Computed values

Task: estimate the detailed balance with unit sticking on RPBE//rev-vdW-DF2 result for Mo(C6H6)2 adsorbed on Mo(321) (remark: the same calculation in rev-vdW-DF2 missed its lab check on binding energies).
Answer: desorption rate constant at 200 °C, log10(k/s⁻¹) -6.6, desorption rate constant at 300 °C, log10(k/s⁻¹) -2.5 and desorption rate constant at 400 °C, log10(k/s⁻¹) 0.3